DFT results

Within ωB97X-D3(BJ), gaseous ReI (name: rhenium monoiodide) (remark: a ground state's spin is unsure) is found to have a Re-I distance of 2.650 Å. vacant O site near the boundary between non-crystalline HfO2 and non-crystalline SiO2 (distance to interface 1 = 5.5 Å, in a-HfO2, Hf coordination number 3) was studied in HSE06 (remark: one site in one model), where its net spin moment (charge state +2) equals 0.00 μB and its shortest distance across the vacancy, Hf-Hf (charge state +2) equals 3.24 Å. Within LAK on r2SCAN geometries, an O atom (bonded to 1 In, 1 Ga and 1 Zn; 3.21 Å from the defect) at an O vacancy holding one H (charge -1; as H on metal; the missing O was bonded to 2 In and 2 Zn; nearest metals Zn at 2.0 Å, In at 2.3 Å, In at 2.4 Å, Ga at 2.5 Å and Zn at 2.6 Å) in amorphous multicomponent oxide with In, Ga and Zn cations in a mole ratio of 3:1:1 (remark: such values missed their lab check; a learned potential made the glass; it may ionize in a larger cell; metals trap two of the electrons, and in HSE06 such forms are almost never as stable as charge +1) is found to have a quadrupole coupling C_Q of ¹⁷O of 4.33 MHz. Hf0.5Zr0.5O2:Yb (Pca2₁, 6.25% cation-site substitution, 1.56% of O sites vacant for charge balance) (σ = 0, Hf15Zr15Yb2O63 SQS (one configuration), monodomain, direction 1 = longest axis, direction 3 = +P defined from the fluorite structure) was studied in LDA (remark: not checked against measurements), where its piezoelectric constant e33 equals -1.46 C/m², its piezoelectric constant e31 equals -0.88 C/m², its piezoelectric constant e32 equals -1.42 C/m², its piezoelectric constant e15 equals -0.10 C/m² and its piezoelectric constant e24 equals 0.72 C/m². Within LAK with a full core hole on r2SCAN geometries, an O atom (of a hydroxyl; neighbours Ga at 2.02 Å (which has 5 O), In at 2.28 Å (6 O), In at 2.33 Å (5 O); H at 0.983 Å; 0.98 Å from the defect) at interstitial H (charge +1; as a hydroxyl; nearest metals In at 2.5 Å, In at 2.7 Å, In at 2.7 Å, Ga at 2.7 Å and Ga at 2.8 Å) in amorphous InGaZnO4 (1 eV broadening, energy scale calibrated to ZnO's measured peak) (remark: not checked against measurements; a learned potential made the glass) is found to have a peak cross-section of the O K-edge absorption (1st of 4 peaks) of 1.22 Mb, a peak cross-section of the O K-edge absorption (2nd of 4 peaks) of 0.95 Mb, a peak cross-section of the O K-edge absorption (3rd of 4 peaks) of 0.96 Mb and a peak cross-section of the O K-edge absorption (4th of 4 peaks) of 0.54 Mb. Co on Al's site at the antiphase boundary on (111) in Al3Sc (space group Pm-3m, #221) (rigid-body shift (1/2)[1-10]) was studied in r2SCAN, where its Bader charge of Co (on the site nearest the fault plane) equals -0.98 e, its distance from Co to its nearest atom (on the site nearest the fault plane) equals 2.739 Å, its Bader charge of Co (far from the fault) equals -0.96 e, its distance from Co to its nearest atom (far from the fault) equals 2.776 Å and its relaxation volume (far from the fault) equals -4.8 Å³. Within PBE0-D3(BJ)//ωB97X-D3(BJ), the gas-phase ion-pair formation e⁻ + SiH3(NHtBu) → SiH2(NHtBu)⁺ + H⁻ + e⁻ (remark: not checked against measurements) is found to have a thermochemical threshold energy at 0 K of 9.30 eV. A boron atom occupying a carbon lattice site complexed with interstitial hydrogen in 4H-SiC (4H, q = 0, Cs symmetry) was studied in r2SCAN, where its bond length H-B (at the defect) equals 1.184 Å and its net spin moment equals 0 μB. One Xe atom in Si46N32C26H28 model of a-SiCN:H at 21 at% H was studied in transition-state theory on r2SCAN on r2SCAN+rVV10 geometries (remark: not checked against measurements; the glass is a bond-switching model; uncertain by an order of magnitude or more; a real film may be far more permeable; in some cells counted from a lower form of the glass, or the gas only turns or shifts at the saddle), where its log10 of the permeability in mol/(m s Pa) (dilute gas, 25 °C, median over 5 cells) equals -97.7, its log10 of the permeability in mol/(m s Pa) (dilute gas, 200 °C, median over 5 cells) equals -67.0 and its log10 of the permeability in mol/(m s Pa) (dilute gas, 400 °C, median over 5 cells) equals -51.4. Within HSE06 on r2SCAN geometries, an O atom (bonded to 1 In, 1 Ga and 2 Zn; 3.91 Å from the defect) at interstitial H (charge -1; as H on metal; nearest metals In at 1.8 Å, In at 2.0 Å, Ga at 2.8 Å, Zn at 3.3 Å and Zn at 3.4 Å) in amorphous multicomponent oxide with In, Ga and Zn cations in a mole ratio of 4:2:3 (remark: such values missed their lab check; a learned potential made the glass; usually not the lowest form at this charge; includes a lasting rearrangement of the glass) is found to have a quadrupole coupling C_Q of ¹⁷O of -1.95 MHz. CO adsorbate on a hydroxylated monoclinic HfO2(-111) surface with terminal and bridging OH coverages of 2.3 and 2.3 per nm², respectively (adsorbed without dissociation, 0.76/nm²) was studied in RPA+rSE@PBEsol//r2SCAN+rVV10 (remark: not checked against measurements), where its adsorption energy (negative if bound) equals -0.61 eV. Within r2SCAN ΔSCF, an oxygen vacancy complexed with interstitial hydrogen in quartz (SiO2) (space group P3221, #154) (charge +1, atom: O with 3 Si at 1.77 to 1.82 Å, 1.8 Å from the defect) (remark: such values missed their lab check) is found to have a core-level O 1s binding-energy shift (relative to the perfect crystal) of 3.00 eV, an initial-state part of the O 1s shift (relative to the perfect crystal) of 3.40 eV and a final-state (screening) part of the O 1s shift (relative to the perfect crystal) of -0.40 eV. Within ωB97X-D3(BJ), gaseous Ir(OMe)2⁻ (triplet, anion of: dimethoxoiridium) is found to have a Hirshfeld charge on the Ir atom of -0.20 e, a Hirshfeld charge on each methoxo ligand of -0.40 e, a Hirshfeld spin population on the Ir atom of 1.67 and a Hirshfeld spin population on each methoxo ligand of 0.17. A tantalum atom occupying a silicon lattice site in zinc blende SiGe (an ordered alloy, charge +1, atom: Ge with 3 Si at 2.46 to 3.11 Å, 1 Ta at 2.64 Å and 1 Ge at 2.75 Å, 1.7 Å from the defect) was studied in HSE06 ΔSCF on r2SCAN geometries (remark: such values missed their lab check; one k-point can split like atoms by about 0.3 eV), where its core-level Ge 2p binding-energy shift (relative to the perfect crystal) equals -0.02 eV. the bond scission of adsorbed BHCl that gives BH* and Cl* on rhodium (111) was studied in r2SCAN+rVV10//rev-vdW-DF2 (remark: the same calculation in rev-vdW-DF2 missed its lab check; the slab's lower magnetic state isn't used), where its activation barrier from the adsorbed reactant equals 0.07 eV. Within TASK on r2SCAN+rVV10 geometries, a shorted capacitor of tetragonal (P4mm) BaTiO3 (001) between SrO-ended SrRuO3(001) electrodes (17 cation planes thick, ending in TiO2, cubic perovskite SrRuO3 strained to fit the film, abrupt single-domain model, with Al in place of all the outermost cations at its top interface, polarized toward the top interface) (remark: not checked against measurements; sensitive to spin) is found to have a shift of the top interface's electron barrier from the stoichiometric interface's of 1.14 eV.